DFT results

Q: What does GGA-PBEsol give for CaZr2TeO8 [Cmmm] (+3% biaxial strain in the (001) plane)?
A: The energy relative to the unstrained cell is 20.77 meV/atom and the mean in-plane stress, positive in tension is 8.364 GPa.

Q: What does rVV10 give for Mg2Al2S3Te2 [P-3m1] (-1.6% biaxial strain in the (0001) plane)?
A: The energy relative to the unstrained cell is 4.411 meV/atom and the mean in-plane stress, positive in tension is -1.837 GPa.

Q: What does LDA give for AlSb ([110]–[001] shear strain: +1.5%)?
A: The energy relative to the unstrained cell is 0.763 meV/atom and the shear stress is 0.572 GPa.

Task: estimate the WC result for YAl3O6 [R3] (+2.25% uniaxial strain along [0001], other dimensions held).
Answer: energy relative to the unstrained cell 4.525 meV/atom and uniaxial stress, positive in tension 6.531 GPa

Q: What does GGA-PBEsol give for CsPb2F5 [I4/mmm] (+1.6% uniaxial strain along [100], other dimensions held)?
A: The energy relative to the unstrained cell is 1.406 meV/atom and the uniaxial stress, positive in tension is 1.443 GPa.

Task: estimate the GGA-PBEsol result for Ca2SnTe3 [Immm] (+2% uniaxial strain along [010]).
Answer: energy relative to the unstrained cell 3.799 meV/atom and uniaxial stress, positive in tension 1.860 GPa

Task: estimate the PET-OMat-S (machine-learned potential) result for anatase-type ZrO2 ((110) plane strained biaxially by +2.4%, remaining dimensions unchanged).
Answer: energy relative to the unstrained cell 17.96 meV/atom and mean in-plane stress, positive in tension 7.870 GPa

Task: estimate the GGA-PBEsol result for cubic BaMoO3 (biaxially strained by +2.4% in the (001) plane) (remark: doubtful).
Answer: energy relative to the unstrained cell 15.03 meV/atom

Task: estimate the LDA result for CdZnSSe [P3m1] (-2.4% biaxial strain in the (0001) plane, other dimensions held).
Answer: energy relative to the unstrained cell 13.95 meV/atom and mean in-plane stress, positive in tension -4.130 GPa

Q: What does MACE-MPA-0 (machine-learned potential) give for BeCdZn2S4 [R3m] (biaxially strained by -3% in the (0001) plane)?
A: The energy relative to the unstrained cell is 15.40 meV/atom and the mean in-plane stress, positive in tension is -4.242 GPa.

Task: estimate the AM05 result for NbP2 [C2/m] (+2.4% uniaxial strain along [010]).
Answer: energy relative to the unstrained cell 6.360 meV/atom and uniaxial stress, positive in tension 5.562 GPa

Task: estimate the MACE-MPA-0 (machine-learned potential) result for ZnO (biaxially strained by -2.4% in the (10-10) plane).
Answer: energy relative to the unstrained cell 7.929 meV/atom and mean in-plane stress, positive in tension -4.216 GPa